DFT results

Compound  Case  Method  Remark  Result
interstitial H near the interface of nitrided SiO2 on the polar faces of 4H-SiC  1.5 Å into the amorphous SiO2 from interface 1, the Si face, (0001), of 4H-SiC against nitrided SiO2, bonded to 1 C at charge +2, bonded to 1 C at charge -1  hybrid DFT (HSE06)  one site in one model  net spin moment (charge state 0) 1 μB; length of the H atom's shortest bond, to C (charge state 0) 1.094 Å; intrinsic atomic orbital (IAO) charge of the H atom (charge state 0) 0.20 e; largest Hirshfeld spin of one atom, on Si (charge state 0) 0.58 μB
O dangling bond (backed by one Si) near the interface of SiO2 on Si0.75Ge0.25(001) strained to Si  5.4 Å into the a-SiO$_2$ from interface 1  hybrid DFT (HSE06)  one site in one model; a charge may be bound only by the small cell; has a partly filled orbital  net spin moment (charge state 0) 1 μB; length of the O atom's shortest bond, to Si (charge state 0) 1.584 Å; intrinsic atomic orbital (IAO) charge of the O atom (charge state 0) -0.80 e; largest Hirshfeld spin of one atom, on O (charge state 0) 0.45 μB
an N dangling bond (backed by three Ga) with added H near the interface of Al2SiO5 on GaN(0001)  1.2 Å into the GaN from interface 2, the N face, (000-1), of GaN against Al2SiO5  hybrid DFT (HSE06)  one site in one model  net spin moment (charge state 0) 0.00 μB
interstitial H near the interface of monoclinic ZrO2(001) on amorphous SiO2  0.9 Å into the amorphous SiO2 from interface 1, bonded to 1 O at charge +1, bonded to 1 Si at charge -1  hybrid DFT (HSE06)  one site in one model; its depth differs with its charge  net spin moment (charge state +1) 0.00 μB; length of the H atom's shortest bond, to O (charge state +1) 0.963 Å; intrinsic atomic orbital (IAO) charge of the H atom (charge state +1) 0.41 e
a Si dangling bond (backed by two N and one O) with Sb in place of the Si near the interface of SiO2 on Si3N4  0.7 Å into the amorphous Si3N4 from interface 2  hybrid DFT (HSE06)  one site in one model  net spin moment (charge state -2) 0.00 μB; length of the Sb atom's shortest bond, to N (charge state -2) 1.973 Å; intrinsic atomic orbital (IAO) charge of the Sb atom (charge state -2) 0.70 e
near-interface Si DB (three O back bonds) in nitrided SiO$_2$ on Si(110)  6.1 Å into the a-SiO$_2$ from interface 1  hybrid DFT (HSE06)  one site in one model; a little of the charge lies in the stack's own bands; has a partly filled orbital  net spin moment (charge state -1) 0.00 μB; length of the Si atom's shortest bond, to O (charge state -1) 1.707 Å; intrinsic atomic orbital (IAO) charge of the Si atom (charge state -1) 0.92 e; largest Hirshfeld spin of one atom, on Si (charge state -1) 0.15 μB
a Ga vacancy near the interface of Al2O3 on GaN(0001)  3.4 Å into the GaN from interface 1, the Ga face, (0001), of GaN against Al2O3, at a site bonded to 4 N  hybrid DFT (HSE06)  one site in one model; the defect moves or rebonds away from this site  net spin moment (charge state +1) 0.00 μB; shortest distance across the vacancy, N-N (charge state +1) 1.55 Å
Os_Mo defect in a free-standing 2H-MoTe$_2$ monolayer  -  hybrid DFT (HSE06)  such sites, shapes and spins missed their lab check  net spin moment (charge +2) 0.0 μB; distance from the Os atom to its nearest neighbour, Te (charge +2) 2.67 Å; Bader charge of the Os atom (charge +2) -0.34 e; net spin moment (charge +1) 1 μB; distance from the Os atom to its nearest neighbour, Te (charge +1) 2.61 Å; Bader charge of the Os atom (charge +1) -0.31 e
H interstitial at the SiO$_2$/Si$_{0.5}$Ge$_{0.5}$(001) interface (Si$_{0.5}$Ge$_{0.5}$ strained to Si)  5.6 Å deep in the amorphous SiO$_2$ measured from interface #1, number of bonds: 1 to O for charge +1 e, 1 to Si for charge -1 e  hybrid DFT (HSE06)  one site in one model  net spin moment (charge state 0) 1 μB; intrinsic atomic orbital (IAO) charge of the H atom (charge state 0) 0.01 e; largest Hirshfeld spin of one atom, on H (charge state 0) 0.75 μB
oxygen vacancy with 2 neighboring O replaced by 2 N near the interface between amorphous SiO$_2$ and amorphous InGaZnO$_4$ (model 2)  0.5 Å into the a-InGaZnO$_4$ from interface 2  hybrid DFT (HSE06)  one site in one model; the defect moves or rebonds away from this site  net spin moment (charge state -2) 0.00 μB
O vacancy with added S near the amorphous HfO$_2$/amorphous In$_3$GaZn$_2$O$_8$ interface  0.1 Å into the a-HfO$_2$ from interface 1  hybrid DFT (HSE06)  one site in one model  net spin moment (charge state +4) 0.00 μB; length of the S atom's shortest bond, to O (charge state +4) 1.575 Å; intrinsic atomic orbital (IAO) charge of the S atom (charge state +4) 0.83 e
N vacancy near the interface of a SiO$_2$ layer on the polar faces of GaN  in GaN, 5.9 Å from interface 2 (GaN (000$\bar{1}$), N face, against SiO$_2$), 4 Ga neighbours  hybrid DFT (HSE06)  one site in one model  net spin moment (charge state +2) 1 μB; shortest distance across the vacancy, Ga-Ga (charge state +2) 3.47 Å; largest Hirshfeld spin of one atom, on Ga (charge state +2) 0.15 μB
an O vacancy near the interface of HfO2 on GaN(0001)  2.5 Å into the amorphous HfO2 from interface 1, the Ga face, (0001), of GaN against HfO2, at a site bonded to 3 Hf  hybrid DFT (HSE06)  one site in one model  net spin moment (charge state +1) 1 μB; shortest distance across the vacancy, Hf-Hf (charge state +1) 3.32 Å; largest Hirshfeld spin of one atom, on Hf (charge state +1) 0.36 μB
a Ge dangling bond (backed by three Ge) near the interface of HfO2 on Ge(001)  0.4 Å into the Ge from interface 1, the upper (001) face of Ge against HfO2  hybrid DFT (HSE06)  one site in one model  net spin moment (charge state 0) 1 μB; length of the Ge atom's shortest bond, to Ge (charge state 0) 2.457 Å; intrinsic atomic orbital (IAO) charge of the Ge atom (charge state 0) 0.10 e; largest Hirshfeld spin of one atom, on Ge (charge state 0) 0.46 μB
As dangling bond (backed by one As, one Ga and one In) with added Cl near the interface of Al2O3 on As-terminated In0.5Ga0.5As(001)  in the In$_{0.5}$Ga$_{0.5}$As, 0.9 Å away from interface 1 with Al$_2$O$_3$, top (001) face, arsenic termination  hybrid DFT (HSE06)  one site in one model; the passivant doesn't stay bonded at the defect; the defect moves or rebonds away from this site  net spin moment (charge state -1) 1 μB; length of the Cl atom's shortest bond, to Al (charge state -1) 2.287 Å; intrinsic atomic orbital (IAO) charge of the Cl atom (charge state -1) -0.20 e; largest Hirshfeld spin of one atom, on As (charge state -1) 0.69 μB
O vacancy with added H near the amorphous Al$_2$O$_3$/amorphous InGaZnO$_4$ interface  1.2 Å into the a-Al$_2$O$_3$ from interface 1  hybrid DFT (HSE06)  one site in one model; the passivant doesn't stay bonded at the defect  net spin moment (charge state +2) 1 μB; length of the H atom's shortest bond, to O (charge state +2) 1.025 Å; intrinsic atomic orbital (IAO) charge of the H atom (charge state +2) 0.36 e; largest Hirshfeld spin of one atom, on Ga (charge state +2) 0.46 μB